Simulation summary

crystal & symmetry & theory & result \\
\hline
tetragonal LaScSb & P4/nmm, tetragonal & WC & DOS near E$_F$ (about ±0.4 eV) 1.304 states/eV per atom \\
rhombohedral LiYTeSe & R3m, rhombohedral & DD-r2SCANH & calculated electronic band gap 2.2 eV \\